Computed values

With harmonic transition-state theory on r2SCAN+rVV10//rev-vdW-DF2, we obtain for the reaction CH3NH2* → CH2NH2* + H* on Si-terminated MnP-type RhSi(011) (axes b < a < c) (remark: the same calculation in rev-vdW-DF2 missed its lab check on barriers) a log₁₀ of the forward rate constant k_f (s⁻¹) at 200 °C of -3.0, a log₁₀ of the forward rate constant k_f (s⁻¹) at 300 °C of -0.4, a log₁₀ of the forward rate constant k_f (s⁻¹) at 400 °C of 1.5, a log10 of the reverse rate coefficient in s⁻¹ per surface site at 300 °C, for unit coverages of the reacting species of 4.2 and a log10 of the reactive sticking probability at 300 °C of -3.6. With harmonic transition-state theory on RPBE//rev-vdW-DF2, we obtain for the reaction Ru(acac)2(CO)* → Ru(acac)(CO)* + acac* on Ru(10-15) (acac: acetylacetonate) (remark: the barrier may be far too high, as the path may not begin at the reactant's lowest pose; no saddle, and the path may rise further) a log₁₀ of the forward rate constant k_f (s⁻¹) at 200 °C of 5.0, a log₁₀ of the forward rate constant k_f (s⁻¹) at 300 °C of 6.1, a log₁₀ of the forward rate constant k_f (s⁻¹) at 400 °C of 6.9 and a log10 of the reverse rate coefficient in s⁻¹ per surface site at 300 °C, for unit coverages of the reacting species of -2.9. Calculations on the elementary step cyclo[C(CHCH2)CHCHCHCHCH]* → cyclo[C(CHCH)CHCHCHCHCH]* + H* on the Mo(111) surface with harmonic transition-state theory on rev-vdW-DF2 (remark: this method missed its lab check on barriers) yield a log₁₀ of the forward rate constant k_f (s⁻¹) at 200 °C of 5.5, a log₁₀ of the forward rate constant k_f (s⁻¹) at 300 °C of 6.8, a log₁₀ of the forward rate constant k_f (s⁻¹) at 400 °C of 7.7, a log10 of the reverse rate coefficient in s⁻¹ per surface site at 300 °C, for unit coverages of the reacting species of 5.5 and a log10 of the reactive sticking probability at 300 °C of 0.0. With harmonic transition-state theory on optB88-vdW//rev-vdW-DF2, we obtain for the reaction cyclo[CH(SiCl)CHCHCHCH]* → cyclo[CH(Si)CHCHCHCH]* + Cl* on Mo/Si-terminated tetragonal MoSi2(110) (remark: the same calculation in rev-vdW-DF2 missed its lab check on barriers; the saddle is mainly another motion than the bond's breaking) a log₁₀ of the forward rate constant k_f (s⁻¹) at 200 °C of 8.1, a log₁₀ of the forward rate constant k_f (s⁻¹) at 300 °C of 9.1, a log₁₀ of the forward rate constant k_f (s⁻¹) at 400 °C of 9.8 and a log10 of the reverse rate coefficient in s⁻¹ per surface site at 300 °C, for unit coverages of the reacting species of 8.8. With harmonic transition-state theory on r2SCAN+rVV10//rev-vdW-DF2, we obtain for the reaction CF3C(O)2CHC(CF3)O* → hfac* + O* on Rh(211) (hfac: hexafluoroacetylacetonate) (remark: the same calculation in rev-vdW-DF2 missed its lab check on barriers; the slab's lower magnetic state isn't used) a log₁₀ of the forward rate constant k_f (s⁻¹) at 200 °C of 7.2, a log₁₀ of the forward rate constant k_f (s⁻¹) at 300 °C of 8.4, a log₁₀ of the forward rate constant k_f (s⁻¹) at 400 °C of 9.3 and a log10 of the reverse rate coefficient in s⁻¹ per surface site at 300 °C, for unit coverages of the reacting species of 1.3. Calculations on the reaction Al(CH3)3I* → Al(CH3)3* + I* on Al-terminated Al3Ti(110) with harmonic transition-state theory on rev-vdW-DF2 (remark: this method missed its lab check on barriers; only an estimate, as no saddle converged) yield a log₁₀ of the forward rate constant k_f (s⁻¹) at 200 °C of 11.9, a log₁₀ of the forward rate constant k_f (s⁻¹) at 300 °C of 12.2, a log₁₀ of the forward rate constant k_f (s⁻¹) at 400 °C of 12.4 and a log10 of the reverse rate coefficient in s⁻¹ per surface site at 300 °C, for unit coverages of the reacting species of 9.8. Calculations on the surface reaction cyclo[CH(SiI2)CHCHCHCH](ads) → cyclo[CH(SiI)CHCHCHCH](ads) + I(ads) on PtSi(011) (Si termination, b < a < c setting) with harmonic transition-state theory on r2SCAN+rVV10//rev-vdW-DF2 (remark: the same calculation in rev-vdW-DF2 missed its lab check on barriers) yield a log₁₀ of the forward rate constant k_f (s⁻¹) at 200 °C of 7.9, a log₁₀ of the forward rate constant k_f (s⁻¹) at 300 °C of 8.7, a log₁₀ of the forward rate constant k_f (s⁻¹) at 400 °C of 9.3 and a log10 of the reverse rate coefficient in s⁻¹ per surface site at 300 °C, for unit coverages of the reacting species of 4.9. With harmonic transition-state theory on r2SCAN+rVV10//rev-vdW-DF2, we obtain for the dissociation of adsorbed Ti(NH)Cl into adsorbed TiNCl and H on the N/Ti-terminated TiN(100) surface (remark: the same calculation in rev-vdW-DF2 missed its lab check on barriers; the barrier may be too low, as DFT didn't follow the whole path) a log₁₀ of the forward rate constant k_f (s⁻¹) at 200 °C of 3.5, a log₁₀ of the forward rate constant k_f (s⁻¹) at 300 °C of 5.0, a log₁₀ of the forward rate constant k_f (s⁻¹) at 400 °C of 6.1 and a log10 of the reverse rate coefficient in s⁻¹ per surface site at 300 °C, for unit coverages of the reacting species of 10.9. With harmonic transition-state theory on rev-vdW-DF2, we obtain for splitting of chemisorbed CH3CCH into adsorbed CH3CC and a hydrogen adatom on Si-terminated CoSi2(111) (remark: this method missed its lab check on barriers; a much lower path may exist) a log₁₀ of the forward rate constant k_f (s⁻¹) at 200 °C of -2.7, a log₁₀ of the forward rate constant k_f (s⁻¹) at 300 °C of 0.1, a log₁₀ of the forward rate constant k_f (s⁻¹) at 400 °C of 2.2, a log10 of the reverse rate coefficient in s⁻¹ per surface site at 300 °C, for unit coverages of the reacting species of 5.8 and a log10 of the reactive sticking probability at 300 °C of 0.0. With harmonic transition-state theory on rev-vdW-DF2, we obtain for the reaction Al(C2H5)F* → Al(C2H5)* + F* on Al/Ir-terminated IrAl(110) (remark: this method missed its lab check on barriers) a log₁₀ of the forward rate constant k_f (s⁻¹) at 200 °C of 3.7, a log₁₀ of the forward rate constant k_f (s⁻¹) at 300 °C of 5.3, a log₁₀ of the forward rate constant k_f (s⁻¹) at 400 °C of 6.5 and a log10 of the reverse rate coefficient in s⁻¹ per surface site at 300 °C, for unit coverages of the reacting species of 12.1. With harmonic transition-state theory on RPBE//rev-vdW-DF2, we obtain for the reaction SiCl* → Cl* + Si* on Si-terminated ZrSi2(021) (axes c < a < b) a log₁₀ of the forward rate constant k_f (s⁻¹) at 200 °C of 2.7, a log₁₀ of the forward rate constant k_f (s⁻¹) at 300 °C of 4.4, a log₁₀ of the forward rate constant k_f (s⁻¹) at 400 °C of 5.6 and a log10 of the reverse rate coefficient in s⁻¹ per surface site at 300 °C, for unit coverages of the reacting species of 3.3. Calculations on the elementary step CCCC_ad → 2 C2_ad on Si-terminated NbSi2(10-12) with harmonic transition-state theory on optB88-vdW//rev-vdW-DF2 (remark: the same calculation in rev-vdW-DF2 missed its lab check on barriers) yield a log₁₀ of the forward rate constant k_f (s⁻¹) at 200 °C of -0.2, a log₁₀ of the forward rate constant k_f (s⁻¹) at 300 °C of 2.3, a log₁₀ of the forward rate constant k_f (s⁻¹) at 400 °C of 4.0 and a log10 of the reverse rate coefficient in s⁻¹ per surface site at 300 °C, for unit coverages of the reacting species of 9.4. With harmonic transition-state theory on rev-vdW-DF2, we obtain for F transfer to the surface (RuF4* → RuF3* + F*) on the Al-terminated RuAl(100) slab with a preadsorbed I layer of 4.7 atoms nm⁻² (surface cell area 1.07 nm²) (remark: this method missed its lab check on clean surfaces' barriers; the layer rearranges into a higher form than its reference, and a lower one may exist) a log₁₀ of the forward rate constant k_f (s⁻¹) at 200 °C of 4.6, a log₁₀ of the forward rate constant k_f (s⁻¹) at 300 °C of 6.1, a log₁₀ of the forward rate constant k_f (s⁻¹) at 400 °C of 7.2 and a log10 of the reverse rate coefficient in s⁻¹ per surface site at 300 °C, for unit coverages of the reacting species of -2.4. With harmonic transition-state theory on RPBE//rev-vdW-DF2, we obtain for Ir(CO)3* dissociation into Ir(CO)2* and CO* on Ir(111) a log₁₀ of the forward rate constant k_f (s⁻¹) at 200 °C of 12.4, a log₁₀ of the forward rate constant k_f (s⁻¹) at 300 °C of 12.5, a log₁₀ of the forward rate constant k_f (s⁻¹) at 400 °C of 12.6 and a log10 of the reverse rate coefficient in s⁻¹ per surface site at 300 °C, for unit coverages of the reacting species of 8.7. Calculations on splitting of chemisorbed CH3C(CH2)NH2 into adsorbed CH3C(CH2)NH and a hydrogen adatom on Si-terminated NiSi2(111) with harmonic transition-state theory on RPBE//rev-vdW-DF2 yield a log₁₀ of the forward rate constant k_f (s⁻¹) at 200 °C of 7.5, a log₁₀ of the forward rate constant k_f (s⁻¹) at 300 °C of 8.4, a log₁₀ of the forward rate constant k_f (s⁻¹) at 400 °C of 9.0, a log10 of the reverse rate coefficient in s⁻¹ per surface site at 300 °C, for unit coverages of the reacting species of 5.9 and a log10 of the reactive sticking probability at 300 °C of -6.2. Calculations on the dissociation of adsorbed CH3CH(CH3)NCH2 into adsorbed CH3CH(CH3)NCH and H on the Ni/Si-terminated NiSi(111) surface with harmonic transition-state theory on r2SCAN+rVV10//rev-vdW-DF2 (remark: the same calculation in rev-vdW-DF2 missed its lab check on barriers) yield a log₁₀ of the forward rate constant k_f (s⁻¹) at 200 °C of 6.2, a log₁₀ of the forward rate constant k_f (s⁻¹) at 300 °C of 7.5, a log₁₀ of the forward rate constant k_f (s⁻¹) at 400 °C of 8.4, a log10 of the reverse rate coefficient in s⁻¹ per surface site at 300 °C, for unit coverages of the reacting species of 6.3 and a log10 of the reactive sticking probability at 300 °C of 0.0. With harmonic transition-state theory on optB88-vdW//rev-vdW-DF2, we obtain for dissociation of adsorbed CH3CH2CH2C into adsorbed CH3CH2CHC and an adsorbed H atom on Al-terminated γ-TiAl(110) (remark: the same calculation in rev-vdW-DF2 missed its lab check on barriers) a log₁₀ of the forward rate constant k_f (s⁻¹) at 200 °C of 4.1, a log₁₀ of the forward rate constant k_f (s⁻¹) at 300 °C of 5.6, a log₁₀ of the forward rate constant k_f (s⁻¹) at 400 °C of 6.7 and a log10 of the reverse rate coefficient in s⁻¹ per surface site at 300 °C, for unit coverages of the reacting species of 4.3. Calculations on the reaction cyclo[CH2CH2CH2CHCH]* → cyclo[CH2CH2CHCHCH]* + H* on Si-terminated TiSi(210) (axes b < c < a) with harmonic transition-state theory on r2SCAN+rVV10//rev-vdW-DF2 (remark: the same calculation in rev-vdW-DF2 missed its lab check on barriers) yield a log₁₀ of the forward rate constant k_f (s⁻¹) at 200 °C of 5.4, a log₁₀ of the forward rate constant k_f (s⁻¹) at 300 °C of 6.6, a log₁₀ of the forward rate constant k_f (s⁻¹) at 400 °C of 7.4, a log10 of the reverse rate coefficient in s⁻¹ per surface site at 300 °C, for unit coverages of the reacting species of 10.2 and a log10 of the reactive sticking probability at 300 °C of -2.9. Calculations on the reaction Al(CH3)2* + WOF4* → Al(CH3)2F* + WOF3* on W(110) with harmonic transition-state theory on rev-vdW-DF2 (remark: this method missed its lab check on barriers; only an estimate, as no saddle converged) yield a lg(k_f/s⁻¹) at 200 °C, site-normalised, unit coverages of 12.7, a lg(k_f/s⁻¹) at 300 °C, site-normalised, unit coverages of 12.7 and a lg(k_f/s⁻¹) at 400 °C, site-normalised, unit coverages of 12.7. With harmonic transition-state theory on r2SCAN+rVV10//rev-vdW-DF2, we obtain for SiCl3I_ad → SiCl3_ad + I_ad on TiSi2(021) (C49 phase, Si termination, axes b > c > a) (remark: the same calculation in rev-vdW-DF2 missed its lab check on barriers) a log₁₀ of the forward rate constant k_f (s⁻¹) at 200 °C of 10.2, a log₁₀ of the forward rate constant k_f (s⁻¹) at 300 °C of 10.7, a log₁₀ of the forward rate constant k_f (s⁻¹) at 400 °C of 11.0, a log10 of the reverse rate coefficient in s⁻¹ per surface site at 300 °C, for unit coverages of the reacting species of -3.5 and a log10 of the reactive sticking probability at 300 °C of -2.7. With harmonic transition-state theory on optB88-vdW//rev-vdW-DF2, we obtain for the reaction Ta(NH2)Br3* → TaBr3* + NH2* on N-terminated ε-TaN(10-11) (remark: the same calculation in rev-vdW-DF2 missed its lab check on barriers; an earlier saddle may be higher; further bonds break past the saddle) a log₁₀ of the forward rate constant k_f (s⁻¹) at 200 °C of 6.1, a log₁₀ of the forward rate constant k_f (s⁻¹) at 300 °C of 7.3, a log₁₀ of the forward rate constant k_f (s⁻¹) at 400 °C of 8.2 and a log10 of the reverse rate coefficient in s⁻¹ per surface site at 300 °C, for unit coverages of the reacting species of 3.1. Calculations on Al(CH3)2Cl* + TaF5* → Al(CH3)2ClF* + TaF4* on Al3Ta(110) (Al termination) with harmonic transition-state theory on optB88-vdW//rev-vdW-DF2 (remark: the same calculation in rev-vdW-DF2 missed its lab check on barriers; further bonds break past the saddle) yield a lg(k_f/s⁻¹) at 200 °C, site-normalised, unit coverages of 9.7, a lg(k_f/s⁻¹) at 300 °C, site-normalised, unit coverages of 10.3, a lg(k_f/s⁻¹) at 400 °C, site-normalised, unit coverages of 10.6 and a log10 of the reverse rate coefficient in s⁻¹ per surface site at 300 °C, for unit coverages of the reacting species of 4.3. Calculations on ring cleavage of surface-bound cyclo[CH(O)CHCHCHCH] to give the open-chain species CHCHCHCHCHO* on Ni(111) with harmonic transition-state theory on rev-vdW-DF2 (remark: this method missed its lab check on barriers) yield a log₁₀ of the forward rate constant k_f (s⁻¹) at 200 °C of 8.2, a log₁₀ of the forward rate constant k_f (s⁻¹) at 300 °C of 9.1, a log₁₀ of the forward rate constant k_f (s⁻¹) at 400 °C of 9.8 and a log10 of the reverse rate constant in s⁻¹ at 300 °C of 6.1.